Calculated properties

gupeiite (Fe3Si), -2.4% uniaxial strain along [001], other dimensions held by PET-OMat-S (machine-learned potential) (remark: without LO-TO splitting) => maximum zone-center phonon frequency (no LO-TO splitting) 355 1/cm
Li2AgAsS4 (space group I-42m, #121) by PET-MAD-S 1.6 (machine-learned potential) (remark: without LO-TO splitting) => maximum zone-center phonon frequency (no LO-TO splitting) 400 1/cm
Mg2In (space group P-62m, #189) by PBEsol (remark: without LO-TO splitting) => maximum zone-center phonon frequency (no LO-TO splitting) 231 1/cm
In2Al2PBi3 (space group P3m1, #156) by SOGGA (remark: without LO-TO splitting) => maximum zone-center phonon frequency (no LO-TO splitting) 397 1/cm
SrPdO3 (space group C2/m, #12), on the lattice of BaPdO3 by r²SCAN (remark: without LO-TO splitting) => maximum zone-center phonon frequency (no LO-TO splitting) 587 1/cm
Ag2Zn2TeO6 (space group C2/m, #12), at 4 GPa by PBEsol (remark: without LO-TO splitting) => maximum zone-center phonon frequency (no LO-TO splitting) 637 1/cm
V2Pb (space group I4/mmm, #139), on the lattice of Ta2Pb by r²SCAN (remark: without LO-TO splitting) => maximum zone-center phonon frequency (no LO-TO splitting) 185 1/cm
PdRuF6 (space group R-3), -1% biaxial strain in the (0001) plane by PBEsol (remark: without LO-TO splitting) => maximum zone-center phonon frequency (no LO-TO splitting) 557 1/cm
V2AlC MAX phase (space group P63/mmc), -3% uniaxial strain along [11-20], other dimensions held by r²SCAN (remark: without LO-TO splitting) => maximum zone-center phonon frequency (no LO-TO splitting) 736 1/cm
In3Al3P5Sb (space group Cm) by PET-OMat-S (machine-learned potential) (remark: without LO-TO splitting) => maximum zone-center phonon frequency (no LO-TO splitting) 415 1/cm
V5Cu (space group Cmmm, #65) by r²SCAN (remark: without LO-TO splitting) => maximum zone-center phonon frequency (no LO-TO splitting) 297 1/cm
CaMg2H6 (space group P4/mmm), +0.8% biaxial strain in the (110) plane by r²SCAN+D3(BJ)-ATM (remark: without LO-TO splitting) => maximum zone-center phonon frequency (no LO-TO splitting) 1759 1/cm
Cu2Se (space group Pn-3m) by HSE06 (remark: without LO-TO splitting) => maximum zone-center phonon frequency (no LO-TO splitting) 318 1/cm
double perovskite Sr2AlTaO6 (space group Fm-3m), +1.2% uniaxial strain along [001] by HSE06 (remark: without LO-TO splitting) => maximum zone-center phonon frequency (no LO-TO splitting) 874 1/cm
Ga2CS (space group I-42d, #122), -3.6% biaxial strain in the (100) plane, other dimensions held by PBEsol (remark: without LO-TO splitting) => maximum zone-center phonon frequency (no LO-TO splitting) 755 1/cm
Mg2ZnCdTe4 (space group Pm, #6), +1.2% biaxial strain in the (001) plane by r²SCAN (remark: without LO-TO splitting) => maximum zone-center phonon frequency (no LO-TO splitting) 256 1/cm
BaMg2Zn2 (space group I4/mmm, #139) by PBEsol (remark: without LO-TO splitting) => maximum zone-center phonon frequency (no LO-TO splitting) 221 1/cm
TiSi5C6 (space group P3m1, #156) by HSE06 (remark: without LO-TO splitting) => maximum zone-center phonon frequency (no LO-TO splitting) 934 1/cm
BaRh3B2 (space group P6/mmm), +2% biaxial strain in the (0001) plane by SevenNet-0 (machine-learned potential) (remark: without LO-TO splitting) => maximum zone-center phonon frequency (no LO-TO splitting) 433 1/cm
Pd2AgGa (space group I4/mmm, #139) by HSE06 (remark: without LO-TO splitting) => maximum zone-center phonon frequency (no LO-TO splitting) 206 1/cm
CoPd3 (space group Pm-3m, #221) by HSEsol (remark: without LO-TO splitting) => maximum zone-center phonon frequency (no LO-TO splitting) 234 1/cm
CuIrGeS4 (space group Imma, #74) by r²SCAN (remark: without LO-TO splitting) => maximum zone-center phonon frequency (no LO-TO splitting) 418 1/cm
AgAlF6 (space group R-3, #148) by r²SCAN (remark: doubtful: the cells may be in different spin or electronic states, so their differences needn't come from the stated change; without LO-TO splitting) => maximum zone-center phonon frequency (no LO-TO splitting) 572 1/cm
LaPtBiO6 (space group P312, #149) by PBEsol (remark: without LO-TO splitting) => maximum zone-center phonon frequency (no LO-TO splitting) 642 1/cm